Mn₃PtS₈ (space group R3̄m, #166), neutral Mn antisite on the S site (next to 3 Mn), 24-site supercell by rVV10 (remark: doubtful: the moment doesn't fit the electron count, so bands are partly filled on this k-mesh) => net spin magnetization integrated over the cell 14.19 μB, maximum site-projected spin moment 3.053 μB
Li₄NbFe₃O₁₂ (space group P2, #3), neutral Fe monovacancy (site 2 of 3), 40-site supercell by DFT (PBEsol) (remark: not the ground state; doubtful: the moment doesn't fit the electron count, so bands are partly filled on this k-mesh) => net spin magnetization integrated over the cell 17.66 μB, maximum site-projected spin moment 2.048 μB
rock-salt GaN (space group Fm-3m), Ag substituting for Ga, 1 in 16 by PBEsol+SOC (remark: doubtful: the moment doesn't fit the electron count, so bands are partly filled on this k-mesh) => net spin magnetization integrated over the cell 1.362 μB, maximum site-projected spin moment 0.317 μB, maximum absolute local orbital moment 0.038 μB
Zr₂TiGeO₈ (space group Cmmm, #65), P-for-O substitution (next to 1 Ge and 2 Zr), 1 in every 32 substituted by r2SCAN meta-GGA => net spin magnetization integrated over the cell 1 μB, maximum site-projected spin moment 0.418 μB
CuInSiTe₄ (space group I4̄, #82), Co-for-Cu substitution, 1 in every 5 substituted by DFT-LDA => net spin magnetization integrated over the cell 0.000 μB, maximum site-projected spin moment 0.000 μB
InAl5As5Sb (space group Cm), neutral Al vacancy (site 4 of 5), 36-atom cell by revTPSS (remark: doubtful) => net spin magnetization integrated over the cell 0.250 μB, maximum site-projected spin moment 0.047 μB
ilmenite ZnSnO₃, Y-for-Sn substitution, 1 in every 8 substituted by r²SCAN+D3(BJ)-ATM => net spin magnetization integrated over the cell 1 μB, maximum site-projected spin moment 0.100 μB
Mg2SnSiP4 (space group I-4), Bi substituting for Sn, 1 in 8 by MGGAC => net spin magnetization integrated over the cell 0.996 μB, maximum site-projected spin moment 0.105 μB